First-principles data

Task: estimate the revTPSS result for SnPbSi4C5Ge (Pm) (remark: doubtful: it includes the strain energy of another functional's geometry).
Answer: mixing energy relative to Sn₂Si₄C₅Ge and Pb₂Si₄C₅Ge in the Pm structure -9.667 meV per atom